[DFT-PBEsol] Au5Cu3 (P4/mmm, tetragonal) (remark: without LO-TO splitting): highest phonon wavenumber at q = 0 (without LO–TO splitting) = 203 cm⁻¹
[MACE-MPA-0 (machine-learned potential)] Sr3Ga3Ge2TaO14 (P321, trigonal), +3% biaxial strain in the (0001) plane: atomic volume = 14.7 Å³/atom
[DFT-r2SCAN] MnRuRhGa (R3m, rhombohedral), at 3 GPa: average DOS within approximately ±0.4 eV of the Fermi level = 0.501 states/eV per atom, maximum spin magnetic moment on a single atom = 3.585 μB
[DFT-PBEsol] Hf6Co4Cu5Au (Amm2, orthorhombic), -2.4% uniaxial strain along [001]: atomic volume = 15.1 Å³/atom
[PET-OMAD-S (machine-learned potential)] Y2GaAlN4 (C2/m, monoclinic), +1% uniaxial strain along [010]: strain energy per atom = 0.461 meV atom⁻¹, σ (uniaxial, tension positive) = 1.299 GPa
[DFT-r2SCAN] LaPtAuAl2 (P4/nmm): atomic volume = 20.2 Å³/atom
[DFT-PBEsol] B4PBiSb2 (Pmm2, orthorhombic): average DOS within approximately ±0.2 eV of the Fermi level = 0.024 states/eV per atom
[DFT-r2SCAN] CaInAlSe4 (I-4, tetragonal), +2% biaxial strain in the (100) plane, other dimensions held: strain energy per atom = 3.679 meV atom⁻¹, ⟨σ_∥⟩ (tension positive) = 1.023 GPa
[DFT-HSE06] half-Heusler TiPtGe (F-43m, cubic), +2.4% biaxial strain in the (110) plane: mass density = 9.786 g/cm^3, average nearest-neighbor distance ⟨d_NN⟩ = 2.571 angstrom, shortest Ge–neighbor distance in the first coordination shell = 2.575 angstrom, maximum first-shell Ge–neighbour separation r_max = 2.609 angstrom, strain perpendicular to the (110) plane = -2.025 %
[DFT-r2SCAN] AlBPSb (Pm, monoclinic): B-site bond length averaged over the 4 nearest neighbours = 2.185 angstrom
[DFT-r2SCAN] Co2Ni3Pt5Cu6 (P1, triclinic), P1 order with 41% unlike pairs: average DOS within approximately ±0.4 eV of the Fermi level = 0.748 states/eV per atom, spin polarization ratio near the Fermi energy = -43.76 %, maximum spin magnetic moment on a single atom = 2.093 μB, E_rel (reference: P1 ordering, 59% unlike pairs) = 37.87 meV atom⁻¹
[TM] Al3N2As (Cmc21, orthorhombic): theoretical smallest direct gap = 2.136 eV